Computed values

amorphous form of InGaZnO4, O atom (bonded to 1 In, 1 Ga and 1 Zn; to 1 In, 1 Ga and 2 Zn without the defect; 2.98 Å from the defect) at an O vacancy (charge +2; the missing O was bonded to 1 In, 1 Ga and 1 Zn; nearest metals In at 2.1 Å, Zn at 2.2 Å, Ga at 2.4 Å, Zn at 2.9 Å and Zn at 3.0 Å)
functional: HSE06 on r2SCAN geometries
remark: such values missed their lab check; a learned potential made the glass
¹⁷O QCC (C_Q): 5.27 MHz